According to r2SCAN+rVV10, a free-standing (101) film of 8 cation layers cut from polar orthorhombic (Pca21) ZrO2 (polar axis c, 1×2 cell, with 1 × (O²⁻ added on the positive face and O²⁻ taken off on the negative face) per 74 Å² cell) (remark: not checked against measurements; the k-mesh can miss a band edge) has an IP of the P+ surface of 6.51 eV, an ionization potential of the negatively polarized surface of 6.11 eV, an EA of the positively polarized surface of 2.75 eV, an EA (negative polar face) of 2.35 eV and a computed bandgap energy (counting any surface states) of 3.77 eV. According to DFT (r2SCAN), a Zn atom (bonded to 4 O; 2.60 Å from the defect) at interstitial H (charge +1; as a hydroxyl; nearest metals Zn at 2.6 Å, Zn at 2.6 Å and In at 3.1 Å) in reduced-density amorphous InGaZnO4 (ρ = 4.75 g cm⁻³) (remark: such values missed their lab check; a learned potential made the glass; the sign means little, as η is near 1) has a ⁶⁷Zn quadrupolar coupling constant C_Q of 15.0 MHz and a η (EFG) of 0.98. According to r2SCAN+rVV10, a 2-atom cluster of molybdenum on an α-cristobalite SiO2(101) slab terminated with 4.9 single silanols nm⁻² (lowest in energy among the flat-lying isomers) (remark: may include a change of the surface itself) has a minimum Mo-Mo interatomic distance in the cluster of 2.00 angstrom, a nearest-neighbour distance to surface O of 2.40 angstrom, a Bader charge transfer from the cluster to the support (positive when the cluster loses electrons) of 0.17 e, a total Hirshfeld spin moment of the cluster of 0.1 μB and a metal–support adhesion energy of the whole cluster, with the free cluster held in its adsorbed shape (positive if bound) of 0.81 eV. At the PBEsol on HSE06 geometries level, Pt on Si's site in beta-Si3N4 (space group P63/m) (charge -3, spin 1/2, about C1 symmetry, nucleus: Si with 4 N at 1.66 to 1.77 Å, 3.26 Å from the atom with the most spin) (remark: the isotropic part lacks core polarization) shows a ²⁹Si isotropic hf coupling (Axx + Ayy + Azz)/3 of 4.19 MHz and a silicon-29 dipolar hyperfine coupling constant (A∥ − A_iso)/2 of -1.67 MHz. At the harmonic transition-state theory on optB88-vdW//rev-vdW-DF2 level, the dissociation of adsorbed Ti(CH3) into adsorbed Ti(CH2) and adsorbed H on the Si-terminated (021) surface of C49-TiSi2 (indexed with a < c < b) (remark: the same calculation in rev-vdW-DF2 missed its lab check on barriers; the barrier may be too low, as DFT didn't follow the whole path) shows a log₁₀ of the forward rate constant kf (s⁻¹) at 200 °C of 3.8, a log₁₀ of the forward rate constant kf (s⁻¹) at 300 °C of 5.3, a log₁₀ of the forward rate constant kf (s⁻¹) at 400 °C of 6.4 and a log10 of the reverse rate coefficient in s⁻¹ per surface site at 300 °C, for unit coverages of the reacting species of 6.1. At the DFT (r2SCAN) level, the Ni-Al compound NiAl (space group Pm-3m) (under [111] uniaxial compressive stress) shows a d(Ni–Al) of the most stretched bond at compressive strain εc = 0% of 2.477 angstrom, a d(Ni–Al) of the most stretched bond at compressive strain εc = 0.8% of 2.479 angstrom, a d(Ni–Al) of the most stretched bond at compressive strain εc = 2% of 2.481 angstrom, a d(Ni–Al) of the most stretched bond at compressive strain εc = 4% of 2.484 angstrom, a d(Ni–Al) of the most stretched bond at compressive strain εc = 6% of 2.488 angstrom and a d(Ni–Al) of the most stretched bond at compressive strain εc = 8% of 2.492 angstrom. According to DFT (LDA), wurtzite-type Al0.67Sc0.33N with gallium substituted on 8.33% of the cation sites ((0001) layer under equibiaxial strain of +3%, one Al28Sc16Ga4N48 special quasi-random cell, domain-wall-free polarity inversion through the h-BN-like layered structure) has a ferroelectric polarization Ps along c, half of the total reversal 2P_s of 81.5 μC/cm². At the r2SCAN-D4//ωB97X-D3(BJ) level, the gas-phase dissociative electron attachment e⁻ + Co(CO)(NO)(CNMe) → Co(CO)(CNMe) + NO⁻ (CNMe: methyl isocyanide) (remark: not checked against measurements; the double hybrid and the other functionals disagree) shows a thermodynamic threshold energy at 0 K of 2.06 eV. At the r2SCAN+rVV10 level, the removal of one surface atom as SiCl(g) on Cl-exchanged Si(100)-(2×1):H (one H per dimer atom) with 5.1 H per nm² converted to Cl (surface area of 1.18 nm² per cell) (remark: not checked against measurements; an upper bound) shows a lowest-energy removal cost among the sites examined, any ligands taken off the surface of 6.18 eV. According to DFT-PBEsol, interstitial W in HfZrO4 (space group Pc) (an ordered alloy, in the lowest form on its migration path) (remark: a rival form or path lies close; not checked against measurements) has a relaxation volume for q = +2, EF at the VBM of 16.1 Å³ and a relaxation volume in charge state +2 with the Fermi level at the conduction band minimum of 20.6 Å³. At the transition-state theory on ωB97M-V//r2SCAN+rVV10 level, tetrakis(dimethylamido)hafnium adsorbed on a full inhibitor layer of bis(dimethylamino)dimethylsilane (bound by SiMe2(NMe2)2 + H* → SiC4H12N* + C2H7N; 1.8 per nm²) on a-Al2O3 with a surface OH coverage of 7.2 per nm² (A = 1.11 nm² per cell) (remark: not checked against measurements; one patch of a glass that a learned potential made; the slab has a lower form; with estimated vibrations) shows a lg(k_des/s⁻¹), molecular desorption, T = 150 °C of 11.9. According to r2SCAN+rVV10, wurtzite-type AlN with calcium substituted on 16.7% and zirconium on 16.7% of the cation sites (no applied stress, one SQS realization with cell contents Al32Ca8Zr8N48, uniformly poled (one domain)) (remark: not checked against measurements) has an elastic modulus C11 of 267 GPa, an elastic modulus C12 of 132 GPa, an elastic modulus C13 of 116 GPa, an elastic modulus C33 of 220 GPa and an elastic modulus C44 of 80 GPa. According to HSE06 on r2SCAN geometries, a Zn atom (bonded to 5 O; 2.37 Å from the defect) at interstitial H (charge +1; as a hydroxyl; nearest metals Ga at 2.3 Å, Zn at 2.4 Å, Ga at 2.5 Å, Ga at 2.9 Å and In at 3.3 Å) in amorphous In-Ga-Zn oxide (In:Ga:Zn = 2:1:2) (remark: such values missed their lab check; a learned potential made the glass; includes a lasting rearrangement of the glass) has a ⁶⁷Zn quadrupolar coupling constant C_Q of -11.0 MHz. At the r2SCAN with a full core hole level, an O atom (neighbours Ga at 1.84 Å (which has 4 O), Zn at 1.87 Å (4 O), In at 2.15 Å (5 O)) in amorphous 4:1:1 indium-gallium-zinc oxide (sample 4, generated by quenching, no defect introduced, smeared by 1 eV, energy axis anchored to the peak position measured for ZnO) (remark: not checked against measurements; a learned potential made the glass) shows a maximum cross-section σ_max of the 1st of 3 O K-edge absorption peaks of 1.07 Mb, an oxygen K-edge photoabsorption cross section at peak 2 of 3 of 0.88 Mb and an oxygen K-edge X-ray absorption cross section at peak 3 of 3 of 0.47 Mb. At the CCSD(T)//PBE0-D3(BJ) level, the gas-phase reaction GaMe2(NHMe) → GaHMe2 + HN=CH2 (remark: not checked against measurements) shows a reaction enthalpy at 298 K of 157.0 kJ/mol. At the LDA on r2SCAN+rVV10 geometries level, paired Gd_Hf and V_O at the 180° DW on (010) in o-Hf0.5Zr0.5O2 (Pca2_1) (for a complex in the +1 charge state at (0, 0, 0) and (0.25, -0.25, 0.25) of the nonpolar parent cell, one per 53 Å² of wall, 3-fold oxygen site, cation layers alternating along c, tetragonal distortion inverted, polar layers in registry, Pbca-like wall advancing as O moves through the cation plane) (remark: not checked against measurements; uncorrected for its images' field, which can attract the wall) shows an activation energy for the domain wall to step through the defect (easier direction) of 0.879 eV, an activation energy for the domain wall to step through the defect (harder direction) of 1.021 eV, an overall energy barrier for the domain wall to pass the defect, easier direction of 0.976 eV and an overall migration barrier of the domain wall past the defect in the harder direction of 1.021 eV.